At the DFT (PBEsol) level, the point defect Li_Si in Zr2Si (#140) (1 in 8) shows a substitution energy of 3.58 eV.
At the DFT (r2SCAN) level, a neutral Pt-on-Zr antisite in MgZrPtPd (F-43m) (32-atom cell) shows a mean outward shift of the defect site's first shell of neighbours of 0.029 Å and a largest shift of a host atom of 0.115 Å.